{"formula": "SrBaRhO₄", "sg": "I4mm", "case": "-1.2% (001) biaxial strain", "xc": "GGA-PBE", "remark": "doubtful", "net magnetic moment μ [μB/atom]": 0.13}